Task: estimate the LDA result for Hf16Ni31HgAl16 (I-4m2).
Answer: total magnetic moment per atom 0.00 Bohr magnetons per atom

Q: What does r²SCAN give for a (130) slab of KSn2I4Cl (Cmcm)?
A: The surface energy γ is 0.05 J m-2.

Q: What does r²SCAN give for Gd8Ta7WO32 (C2) (remark: the magnetic order is undecided)?
A: The total magnetic moment per atom is 0.56 Bohr magnetons per atom.

Task: estimate the r²SCAN result for W2ReRh3 (P21/m).
Answer: root-mean-square Fermi speed ⟨v_F²⟩^(1/2) 5.33 10⁵ m/s

Task: estimate the r²SCAN+rVV10 result for Rb2CaSnO4 (Pbcm).
Answer: heat of formation -2.18 eV/atom

Task: estimate the r²SCAN result for Mn2AlTe4 (Fd-3m).
Answer: site magnetic moment (max.) 4.32 μB, Js 0.53 T, spin polarization ratio at the Fermi energy (absolute value) 94 % and energy advantage of parallel spin alignment over the best alternative arrangement 39 meV per magnetic atom

Task: estimate the r²SCAN result for BaTa8C8 (P-42m).
Answer: total magnetic moment per atom 0.00 Bohr magnetons per atom

Q: What does r²SCAN give for TaWB2 (Pmc21)?
A: The heat of formation is -0.63 eV/atom.